Simulation summary

With HSE06 hybrid DFT, we obtain for interstitial Zn in orthorhombic Sb2Se3 [Pnma] a Zn–Se nearest-neighbour bond length for charge +2 of 2.42 angstrom and a Zn–Se nearest-neighbour bond length for charge 0 of 2.45 angstrom.